Computed values

compound & space group & functional & result & measured \\
\hline
BiGaO3 & Pcca & r²SCAN+rVV10, without spin-orbit coupling, over all directions & electron band mass 0.36 m₀ & - \\
chalcopyrite copper gallium selenide & - & r2SCAN meta-GGA & bulk modulus K 70 GPa & bulk modulus = 71 GPa (chalcopyrite) \\